We ran PBEsol ΔSCF on r2SCAN+rVV10 geometries on an O atom (in a molecule with no bond to the surface; bonded to H and C; donating an H bond to O) of intact adsorbed CF3COOH on am-Al2O3 with a surface OH concentration of 7.2 per nm² (at a coverage of 0.90/nm²) (remark: not checked against measurements; one small patch, and a learned potential made the glass; the surface is metastable, as it has a lower form; at best metastable, as a reacted form is lower) and found that its O 1s binding energy shift relative to O bonded to H and C in gas-phase CF3COOH is -2.85 eV. We ran ωB97M-V//PBE0-D3(BJ) on the gas-phase reaction Mo(OMe)4 → MoH(OMe)3 + HCHO (remark: not checked against measurements; the saddle lies below the separated products; a ground state's spin is unsure; the products need a change of spin) and found that its single-step enthalpy barrier at 298 K is 91.8 kJ/mol, its activation Gibbs energy ΔG‡ at 298 K and 1 bar for a single step is 100 kJ/mol, its activation Gibbs energy ΔG‡ at 500 K and 1 bar for a single step is 102 kJ/mol and its activation Gibbs energy ΔG‡ at 700 K and 1 bar for a single step is 103 kJ/mol. When one chlorine atom introduced into the amorphous Ta36Si14N50 structure (mean across supercells) is calculated with r2SCAN (remark: not checked against measurements; leaves out a cell with no converged saddle; a learned potential made the glass), the zero-point correction to the activation energy of permeation (from Cl2 gas) is 0.03 eV. We ran r2SCAN+rVV10 on RuO4 adsorbed on a full inhibitor layer of trimethylamine (bound by NMe3 → C3H8N* + ½ H2; 3.2 per nm²), less one molecule per cell, on clean Ru(0001) (slab cell with a surface area of 1.57 nm²) (remark: not checked against measurements) and found that its molecular ΔE_ads (negative for binding) is -4.82 eV. When ZrOsGe (space group P-62m) (r2SCAN-relaxed structure) is calculated with r2SCAN + SOC + Boltzmann transport with a constant relaxation time (remark: the same calculation in r2SCAN missed its lab check on Hall coefficients for a constant mean free path; a component's sign depends on the scattering that is assumed; so anisotropic that a polycrystal's value can lie far from the mean), the ordinary R_H at 295 K (H ∥ a, low-field limit, negative if electron-like) is 0.276 ×10⁻¹⁰ m³/C, the initial slope dρ_H/dB of the ordinary Hall resistivity at 295 K for B ∥ c (negative if electron-like) is -14.8 ×10⁻¹⁰ m³/C and the orientationally averaged weak-field ordinary Hall coefficient at 295 K is -4.75 ×10⁻¹⁰ m³/C. We ran PBE0-D3(BJ)//ωB97X-D3(BJ) on the gas-phase dissociative ionization e⁻ + furan → C4H3O⁺ (SMILES [c]1ccoc1) + H + 2 e⁻ and found that its thermodynamic threshold (T = 0 K) is 13.82 eV. When a Zn interstitial in β-silicon carbide (charge +2, defect conc. 1E20 cm-3, w/o free-carrier scattering) is calculated with r2SCAN + T-matrix and Boltzmann transport (remark: this method missed its lab check on dopants that give free carriers; the defect's scattering is probably a little low; may not be converged in the phonon mesh), the lattice thermal conductivity at 300 K with defect scattering from force-constant changes only (defect mass neglected) is 298 W m⁻¹ K⁻¹. When the aqueous cleavage of the Si-C bond of Si(OSiH3)(OH)2-CH3 (a cluster model of a low-k organosilicate) by water (3 further explicit waters, in pure water, associative path) is calculated with DLPNO-CCSD(T)/CBS//B3LYP-D4 plus ωB97M-V/SMD solvation (remark: this method missed its lab check), the G(reactant complex) − G(separated reactants) at 25 °C is 16.4 kJ/mol, the ΔG for forming the first intermediate, an adduct, from the separate reactants at 25 °C is 115.7 kJ/mol, the G_rel of the 2nd TS (2 H transfers, T = 25 °C, zero at isolated reactants) is 119.4 kJ/mol, the Gibbs free energy change from the separated reactants to the second intermediate, an adduct, at 25 °C is 63.3 kJ/mol, the Gibbs energy of the third transition state relative to the separated reactants (Si-C breaks and 2 H transfers, 25 °C) is 211.1 kJ/mol and the G(product complex) − G(separated reactants) at 25 °C is -76.8 kJ/mol. We ran transition-state theory on optB88-vdW//r2SCAN+rVV10 on MoOCl4 adsorbed on a full inhibitor layer of trimethoxy(propyl)silane (bound by Si(nPr)(OMe)3 → SiC5H13O2* + CH2O* + ½ H2; 2.0 per nm²), less one molecule per cell, on clean W(110) (in-plane cell area 1.48 nm², pressure of the gas 10 Pa) (remark: not checked against measurements; the reference layer relaxed to a lower form; with estimated vibrations) and found that its log10 of the equilibrium fractional coverage by the intact molecule at 400 °C, ignoring reactions is 0.0. We ran HSE06 on a substitutional Cd impurity at the Hf site in monoclinic hafnium oxide (M_tot = 1 μ_B at q = -1, M_tot = 0 μ_B at q = -2) (remark: one charge is never the lowest (negative U); the carrier changes its orbital on the way; the host also self-traps holes; such barriers missed their lab check, and real ones can be far lower) and found that its Marcus activation energy for hole capture by the defect in charge state -2 is 0.00 eV. We ran transition-state theory on rev-vdW-DF2//r2SCAN+rVV10 on the reaction O-H* + MoO2Cl2 → O-MoO2Cl* + HCl at a full inhibitor layer of butanethiol (bound by BuSH + OH* → C4H9S* + H2O; 4.1 per nm²), less one molecule per cell, on native oxide of molybdenum, modeled as amorphous MoO3 with 4.1 OH per nm² (in-plane cell area 1.46 nm², pressure of the gas 10 Pa) (remark: not checked against measurements; one patch of a glass that a learned potential made; with estimated vibrations) and found that its log10 of the site-normalised net rate (s⁻¹) at 250 °C, parallel reactions not considered is -0.6, its log10 of the site-normalised net rate (s⁻¹) at 400 °C, parallel reactions not considered is -0.5 and its log10 of the site-normalised net rate (s⁻¹) at 550 °C, parallel reactions not considered is -0.4. When Mo:HfO2, monoclinic P21/c, with Mo on 6.25% and compensating vacancies on 3.12% of the cation sites (fully relaxed, single Hf29Mo2O64 SQS) is calculated with r2SCAN+rVV10 (remark: not checked against measurements), the B_H is 176 GPa and the shear modulus G (VRH) is 97 GPa. When Si2Cl6 on am-SiO2 with a surface OH concentration of 4.1×10¹⁴ cm⁻² (molecular adsorbate, areal density 0.69 nm⁻²) is calculated with HSE06-D3//r2SCAN+rVV10 (remark: the same calculation in r2SCAN+rVV10 missed its lab check; one small patch, and a learned potential made the glass; the surface is metastable, as it has a lower form), the electronic adsorption energy ΔE_ads, exothermic negative is -0.97 eV. When gaseous Ir(N2)⁻ (singlet, anion of: (dinitrogen)iridium) is calculated with B2GP-PLYP-D3(BJ)//ωB97X-D3(BJ) (remark: a ground state's spin is unsure), the singlet–triplet splitting ΔE_ST (triplet minus singlet, no ZPE) is 0.53 eV. We ran HSE06 on r2SCAN geometries on an O atom (bonded to 2 Ga and 1 Zn at 1.83 to 1.86 Å) in amorphous InGaZnO4 of low density (5.53 g/cm³) (defect-free, quenched sample 8) (remark: such values missed their lab check; a learned potential made the glass) and found that its ¹⁷O NMR quadrupolar coupling parameter C_Q is 5.06 MHz. We ran ωB97M-V//r2SCAN+rVV10 on the reaction MgH* + F* + H2(g) → MgH2* + HF(g) at a top Mg atom (originally bonded to 5 F) on MgF2(110) facet (A = 1.58 nm² per surface cell) (remark: not checked against measurements; a state may be metastable) and found that its reaction energy of ligand uptake is 2.51 eV. We ran scalar-relativistic r2SCAN on a two-atom system of uncharged Te and Ir in free space (lowest electronic state found, interaction energy divided by the bare nuclear Coulomb repulsion) (remark: not checked against measurements; lacks spin-orbit coupling, which matters here) and found that its Coulomb screening function at an internuclear distance of 2 Å is -4.39e-05 and its Coulomb screening function at an internuclear distance of 2.2 Å is -0.000131. When interstitially incorporated Rh in amorphous Si3N4 (Fermi energy at midgap) is calculated with r2SCAN+rVV10 on r2SCAN geometries (remark: not checked against measurements; a learned potential made the glass; no lower charge was tried; the guest binds to a flaw of the glass in some cells), the stable charge state q is -1 e. When O on Te's site beside a vacancy of Te in the same plane in free-standing monolayer 2H-MoTe2 is calculated with rev-vdW-DF2, the lowest-energy charge state for a mid-gap Fermi level is 0.00 e. When a Si dangling bond (backed by three Si) near the interface of HfO2 on Si(001) (0.7 Å into the Si from interface 2, the lower (001) face of Si against HfO2) is calculated with HSE06 (remark: one site in one model; this method failed its lab check), the E_t − E_v (0/-1), Si is 0.05 eV, the E_c − E(0/-1), Si is 1.08 eV, the Fermi level above the amorphous HfO2 VBM at which charge states 0 and -1 have equal formation energy is 2.91 eV and the E_c − E(0/-1), amorphous HfO2 is 2.64 eV. We ran ωB97X-D3(BJ) on gaseous SbOBr2 (name: dibromooxoantimony) and found that its net atomic charge of antimony in the Hirshfeld scheme is 0.48 e, its net atomic charge of oxygen in the Hirshfeld scheme is -0.22 e, its Hirshfeld partial charge on each bromine atom is -0.13 e, its spin population (Hirshfeld) of the antimony atom is 0.05, its spin population (Hirshfeld) of the oxygen atom is 0.86 and its Hirshfeld spin population on each Br atom is 0.04. We ran LDA on Ba-doped rutile TiO2 with 1 Ba replacing Ti and 2 interstitial H per 8 formula units (most stable of the configurations tested, unstressed, monoclinic Cm, axes as in ideal rutile with a ≤ b) (remark: the same calculation in PBEsol on the r2SCAN+rVV10 structure missed its lab check; the rutile cell is partly reconstructed) and found that its optical dielectric constant ε_opt (E ∥ a) is 5.45, its clamped-ion permittivity along the b axis is 5.74 and its ε^∞_cc is 6.01. We ran scalar-relativistic r2SCAN on a two-atom system of uncharged S and I in free space (lowest-energy state found, μ > 0 for I(δ+) polarity) and found that its net electric dipole at a pair distance of 2 Å is 1.31 D and its net electric dipole at a pair distance of 2.2 Å is 1.24 D. When the gas-phase abstraction Ru(PhEt)(chd) + OH → Ru(cyclo[C(CH2CH2)CHCHCHCHCH])(chd) + H2O (PhEt: ethylbenzene, chd: 1,3-cyclohexadiene) is calculated with ωB97X-D3(BJ), the reaction entropy ΔS_r (298 K, 1 bar) is 10.1 J/(mol K) and the ΔZPE_rxn is -5.6 kJ/mol. We ran r2SCAN with HSE06 band edges on a substitutional B impurity at the Y site in YAG (YAG) (space group Ia-3d) (remark: the carriers may be the host's own; a charge may not be stable; the host's gap may be too narrow) and found that its ε(0/−1) − E_v is 5.89 eV, its E_c − ε(0/−1) is 0.36 eV, its ε(−1/−2) − E_v is 5.91 eV and its E_c − ε(−1/−2) is 0.34 eV. When a Pd interstitial in indium phosphide (InP) is calculated with r2SCAN+rVV10 (remark: the spin is unsure; a lower state may be missing), the number of unpaired spins in charge state +1 is 1, the number of unpaired spins in charge state 0 is 0.0 and the Pd site-projected magnetic moment inside the PAW augmentation sphere, defect charge +1 is 0.20 μB. When the reaction C4H12NSi* + H2O → C4H13NOSi + H* at a full inhibitor layer of bis(dimethylamino)dimethylsilane (bound by SiMe2(NMe2)2 + H* → SiC4H12N* + C2H7N; 2.3 per nm²) on hydroxylated monoclinic ZrO2(-111) with 4.5 bridging OH nm⁻² (slab cell with a surface area of 1.33 nm²) is calculated with optB88-vdW//r2SCAN+rVV10 (remark: r2SCAN+rVV10 missed its lab check on layers' densities and losses; a higher saddle may lie on the way), the activation barrier from the adsorbed state is 1.40 eV and the saddle-point energy relative to the isolated reactants is 0.44 eV. We ran rev-vdW-DF2 on bond scission in CH3CHCH2* yielding CH3CHCH* + H* on hexagonal MoSi2(10-11) terminated by Si atoms (remark: not checked against measurements) and found that its ΔE_rxn (species adsorbed separately) is 0.09 eV. When hexagonal ZnO (P63mc) with In substituting for 2.78% of the Zn atoms (1.2×10²¹ cm⁻³) (neutral dopants arranged periodically, cell fixed to the undoped r2SCAN cell) is calculated with r2SCAN (remark: not checked against measurements), the direction-averaged linear strain of the lattice at zero stress is 0.389 %, the lattice strain parallel to c on releasing the cell constraint is 0.395 %, the in-plane lattice strain (⊥ c) on relaxing the cell is 0.386 %, the (Δa/a)/N_dopant is 3.31 Å3 and the calculated bandgap shift caused solely by the dopants' lattice strain is -0.017 eV. When SiCl2 adsorbed on a free monolayer of MoS2 (coverage 0.72 per nm², intact) is calculated with HSE06-D3//r2SCAN+rVV10 (remark: not checked against measurements), the electronic adsorption energy ΔE_ads, exothermic negative is -0.81 eV. We ran DD-RSH-CAM on a substitutional Cr impurity at the Ti site in rhombohedral barium titanate (space group R3m) (remark: this charge state isn't settled) and found that its d_NN(Cr–O) at q = +2 is 1.62 Å, its magnitude of the Cr displacement from its lattice site for defect charge +2 is 0.25 Å, its d_NN(Cr–O) at q = +1 is 1.69 Å, its magnitude of the Cr displacement from its lattice site for defect charge +1 is 0.21 Å, its d_NN(Cr–O) at q = -1 is 2.01 Å and its magnitude of the Cr displacement from its lattice site for defect charge -1 is 0.11 Å. When the gas-phase dissociative electron attachment e⁻ + SiCl3(OMe) → SiCl3⁻ + OCH3 is calculated with r2SCAN-D4//ωB97X-D3(BJ) (remark: not checked against measurements), the thermodynamic threshold (T = 0 K) is 1.97 eV.